We ran SevenNet-l3i5 (machine-learned potential) on LiAg4H5 (lithium silver hydride) [I4/m] and found that its ΔHf is 0.2 eV/atom. When CoPdP [P4/nmm] is calculated with LDA, the volume is 12 Å³/atom.